a-InGaZnO4, Ga atom (neighbours O at 1.88, 1.90 and 1.90 Å; H at 1.53 Å; nearest metal Ga at 3.20 Å; 1.53 Å from the defect) at an O vacancy holding one H (charge -1; as H on metal; the missing O was bonded to 1 In, 1 Ga and 1 Zn; nearest metals In at 1.9 Å, Ga at 2.1 Å, Zn at 2.1 Å, Ga at 2.8 Å and Ga at 3.2 Å) by HSE06 ΔSCF on r2SCAN geometries (remark: not checked against measurements; a learned potential made the glass; it may ionize in a larger cell; metals trap two of the electrons, and in HSE06 such forms are almost never as stable as charge +1; without the cell's charged background, about 0.2 eV higher per unit of positive charge) -> core-level Ga 2p binding-energy shift (relative to its element's mean in the defect-free film) -0.06 eV